First-principles data

With transition-state theory on ωB97M-V//r2SCAN+rVV10, we obtain for the reaction Ru(dmbd)(CO)3 → Ru(dmbd)(CO)2* + CO (Ru(dmbd)(CO)3 = tricarbonyl(2,3-dimethylbutadiene)ruthenium) on AlN(0001) surface terminated by NH₂ on three quarters of the top Al and by NH₃ on the remaining quarter (surface cell area 1.00 nm², p = 10 Pa) (remark: not checked against measurements; the polar slab has an unscreened field) a Arrhenius activation energy of desorption of the gaseous product (250 °C) of 0.13 eV and a log10 of the rate constant of desorption of the gaseous product in s⁻¹ (250 °C) of 12.5.

Calculations on the reaction Ru(tmm)(CO)3 → Ru(tmm)(CO)2* + CO (Ru(tmm)(CO)3 = tricarbonyl(trimethylenemethane)ruthenium) on TiN(111) with θ(O) = 1 at the next N sites and θ(H) = 1/3 on top of the O (surface cell area 0.93 nm², p = 10 Pa) with transition-state theory on rev-vdW-DF2//r2SCAN+rVV10 (remark: not checked against measurements; with estimated vibrations) yield a Arrhenius activation energy of desorption of the gaseous product (250 °C) of 0.19 eV and a log10 of the rate constant of desorption of the gaseous product in s⁻¹ (250 °C) of 11.9.

With transition-state theory on HSE06-D3(BJ)//r2SCAN+rVV10, we obtain for the reaction [C4H10O3Si]H* + Ru(EtCp)2 → [C4H10O3Si]Ru(EtCp)* + EtCpH (Ru(EtCp)2 = bis(ethylcyclopentadienyl)ruthenium) at a full inhibitor layer of butyltrihydroxysilane (bound by Si(nBu)(OH)3 → SiC4H11O3* + H*; 2.8 per nm²), less one molecule per cell, on methylated amorphous SiO2 (a model of SiOCH), with 2.8 Si-CH3 and 1.4 OH per nm² (1.45 nm² cell, gas at 10 Pa) (remark: not checked against measurements; one patch of a glass that a learned potential made; the separated products may be too high; the slab may have a lower form; with estimated vibrations) a Arrhenius activation energy of desorption of the gaseous product (250 °C) of 1.01 eV and a log10 of the rate constant of desorption of the gaseous product in s⁻¹ (250 °C) of 9.5.

Calculations on the reaction [O]* + Mo(CO)6 → [O]Mo(CO)5* + CO at a full inhibitor layer of pivalic acid (bound by tBuCOOH → C5H9O* + O* + ½ H2; 2.6 per nm²) on bare Mo(110) surface (surface cell area 1.54 nm², p = 10 Pa) with transition-state theory on rev-vdW-DF2//r2SCAN+rVV10 (remark: not checked against measurements; with estimated vibrations) yield a Arrhenius activation energy of desorption of the gaseous product (250 °C) of 1.43 eV and a log10 of the rate constant of desorption of the gaseous product in s⁻¹ (250 °C) of 5.3.

Calculations on the reaction C4H10O3P* + H2 → BuPO3H2 + H* at a full inhibitor layer of butylphosphonic acid (bound by BuPO3H2 + OH* → PC4H10O3* + H2O; 5.6 per nm²) on model native oxide of Cu: Cu₂O(100), bridging OH coverage 5.6 per nm² (surface cell area 1.43 nm², p = 10 Pa) with transition-state theory on r2SCAN+rVV10 (remark: this method missed its lab check on layers' densities and losses) yield a Arrhenius activation energy of desorption of the gaseous product (250 °C) of 1.02 eV, a log10 of the prefactor of desorption of the gaseous product in s⁻¹ (250 °C) of 21.1 and a log10 of the rate constant of desorption of the gaseous product in s⁻¹ (250 °C) of 11.3.

Calculations on the reaction OH* + BuPO3H2 → O2P(OH)Bu* + H2O (BuPO3H2 = butylphosphonic acid) on amorphous MoO₃ with 4.1 × 10¹⁴ OH/cm² (model of Mo native oxide) (surface cell area 1.46 nm², p = 10 Pa) with transition-state theory on ωB97M-V//r2SCAN+rVV10 (remark: not checked against measurements; one patch of a glass that a learned potential made; the path is probably at a poor site) yield a Arrhenius activation energy of desorption of the gaseous product (250 °C) of 1.07 eV and a log10 of the rate constant of desorption of the gaseous product in s⁻¹ (250 °C) of 6.8.

With transition-state theory on r2SCAN+rVV10, we obtain for the reaction [C4H12NSi]* + Ru(tmm)(CO)3 → [C4H12NSi]Ru(tmm)(CO)2* + CO (Ru(tmm)(CO)3 = tricarbonyl(trimethylenemethane)ruthenium) at a full inhibitor layer of bis(dimethylamino)dimethylsilane (bound by SiMe2(NMe2)2 + H* → SiC4H12N* + C2H7N; 2.0 per nm²) on β-Si₃N₄(0001) with surface group densities of 6.0 nm⁻² (OH) and 6.0 nm⁻² (NH) (surface cell area 1.50 nm², p = 10 Pa) (remark: not checked against measurements; the slab has a lower form; with estimated vibrations) a Arrhenius activation energy of desorption of the gaseous product (250 °C) of 0.13 eV, a log10 of the prefactor of desorption of the gaseous product in s⁻¹ (250 °C) of 14.2 and a log10 of the rate constant of desorption of the gaseous product in s⁻¹ (250 °C) of 12.9.

Calculations on the reaction OH* + BuSH → SBu* + H2O (BuSH = butanethiol) on OH/H-terminated Si(100)-(2×1) (one of each per dimer, all OH on the same side of the dimer row) (surface cell area 1.18 nm², p = 10 Pa) with transition-state theory on r2SCAN+rVV10 (remark: not checked against measurements) yield a Arrhenius activation energy of desorption of the gaseous product (250 °C) of 0.40 eV, a log10 of the prefactor of desorption of the gaseous product in s⁻¹ (250 °C) of 15.9 and a log10 of the rate constant of desorption of the gaseous product in s⁻¹ (250 °C) of 12.0.

With transition-state theory on rev-vdW-DF2//r2SCAN+rVV10, we obtain for the reaction C6H6N* + H* → aniline at a full inhibitor layer of aniline (bound by aniline + OH* → C6H6N* + H2O; 3.6 per nm²) on wurtzite CoO(0001) with 5.7 bridging OH per nm² (a model of native cobalt oxide) (1.40 nm² supercell) (remark: r2SCAN+rVV10 missed its lab check on layers' densities and losses; other bonds change too; this method nearly closes the oxide's gap) a Arrhenius activation energy of desorption of the gaseous product (250 °C) of 0.84 eV and a log10 of the rate constant of desorption of the gaseous product in s⁻¹ (250 °C) of 10.1.

With transition-state theory on ωB97M-V//r2SCAN+rVV10, we obtain for the reaction [C6H5S]* + HfCl4 → Cl* + [C6H5S]HfCl3 at a full inhibitor layer of benzenethiol (bound by PhSH + OH* → C6H5S* + H2O; 4.2 per nm²), less one molecule per cell, on amorphous HfO₂ surface bearing 6.7 OH groups per nm² (surface cell area 1.19 nm², p = 10 Pa) (remark: not checked against measurements; in the adsorbed product the ligand only bridges to the surface; one patch of a glass that a learned potential made; with estimated vibrations) a Arrhenius activation energy of desorption of the gaseous product (250 °C) of 1.04 eV and a log10 of the rate constant of desorption of the gaseous product in s⁻¹ (250 °C) of 10.0.

Calculations on the reaction O-H* + HfI4 → O-HfI3* + HI on hydroxylated monoclinic ZrO2(-111), with 4.5 bridging OH per nm² (1.33 nm² cell, gas at 10 Pa) with transition-state theory on HSE06-D3(BJ)//r2SCAN+rVV10 (remark: not checked against measurements; other bonds change too) yield a Arrhenius activation energy of desorption of the gaseous product (250 °C) of 0.66 eV and a log10 of the rate constant of desorption of the gaseous product in s⁻¹ (250 °C) of 8.8.

Calculations on the reaction Ru(chd)(CO)3 → Ru(chd)(CO)2* + CO (Ru(chd)(CO)3 = tricarbonyl(1,3-cyclohexadiene)ruthenium) on amorphous Al₂O₃ surface bearing 7.2 OH groups per nm² (surface cell area 1.11 nm², p = 10 Pa) with transition-state theory on r2SCAN+rVV10 (remark: not checked against measurements; one patch of a glass that a learned potential made; other bonds change too; the slab has a lower form) yield a Arrhenius activation energy of desorption of the gaseous product (250 °C) of 0.18 eV, a log10 of the prefactor of desorption of the gaseous product in s⁻¹ (250 °C) of 14.2 and a log10 of the rate constant of desorption of the gaseous product in s⁻¹ (250 °C) of 12.5.

With transition-state theory on r2SCAN+rVV10, we obtain for the reaction Ru(tmm)(CO)3 → Ru(tmm)(CO)2* + CO (Ru(tmm)(CO)3 = tricarbonyl(trimethylenemethane)ruthenium) at a full inhibitor layer of (dimethylamino)trimethylsilane (bound by SiMe3(NMe2) + H* → SiC3H9* + C2H7N; 2.7 per nm²), less one molecule per cell, on a-WO₃ with 4.1 OH/nm² (W native oxide model) (surface cell area 1.46 nm², p = 10 Pa) (remark: not checked against measurements; one patch of a glass that a learned potential made; with estimated vibrations) a Arrhenius activation energy of desorption of the gaseous product (250 °C) of 0.23 eV, a log10 of the prefactor of desorption of the gaseous product in s⁻¹ (250 °C) of 14.1 and a log10 of the rate constant of desorption of the gaseous product in s⁻¹ (250 °C) of 11.8.

Calculations on the reaction [O]* + Mo(CO)6 → [O]Mo(CO)5* + CO at a full inhibitor layer of CF3COOH (bound by CF3COOH → C2OF3* + O* + ½ H2; 3.4 per nm²) on bare W(110) surface (surface cell area 1.48 nm², p = 10 Pa) with transition-state theory on rev-vdW-DF2//r2SCAN+rVV10 (remark: not checked against measurements; with estimated vibrations) yield a Arrhenius activation energy of desorption of the gaseous product (250 °C) of 0.74 eV and a log10 of the rate constant of desorption of the gaseous product in s⁻¹ (250 °C) of 10.9.

With transition-state theory on ωB97M-V//r2SCAN+rVV10, we obtain for the reaction O-H* + MoOF4 → O-MoOF3* + HF on amorphous Ta₂O₅ surface bearing 4.7 OH groups per nm² (surface cell area 1.27 nm², p = 10 Pa) (remark: not checked against measurements; one patch of a glass that a learned potential made; the slab has a lower form; with estimated vibrations) a Arrhenius activation energy of desorption of the gaseous product (250 °C) of 0.57 eV and a log10 of the rate constant of desorption of the gaseous product in s⁻¹ (250 °C) of 11.9.

With transition-state theory on ωB97M-V//r2SCAN+rVV10, we obtain for the reaction C4H9S* + H* → BuSH at a full inhibitor layer of butanethiol (bound by BuSH + OH* → C4H9S* + H2O; 2.7 per nm²) on amorphous TiO2 with 4.1 OH per nm² (1.46 nm² cell) (remark: r2SCAN+rVV10 missed its lab check on layers' densities and losses; one patch of a glass that a learned potential made; the reference surface relaxed to a lower form) a Arrhenius activation energy of desorption of the gaseous product (250 °C) of 0.92 eV and a log10 of the rate constant of desorption of the gaseous product in s⁻¹ (250 °C) of 8.7.

With transition-state theory on rev-vdW-DF2//r2SCAN+rVV10, we obtain for the reaction [CH3O3S]* + Ru(tmm)(CO)3 → [CH3O3S]Ru(tmm)(CO)2* + CO (Ru(tmm)(CO)3 = tricarbonyl(trimethylenemethane)ruthenium) at a full inhibitor layer of methanesulfonic acid (bound by MeSO3H → CH3SO3* + ½ H2; 5.4 per nm²) on bare Cu(111) surface (surface cell area 1.48 nm², p = 10 Pa) (remark: not checked against measurements; the reference layer relaxed to a lower form; with estimated vibrations) a Arrhenius activation energy of desorption of the gaseous product (250 °C) of 0.22 eV and a log10 of the rate constant of desorption of the gaseous product in s⁻¹ (250 °C) of 11.9.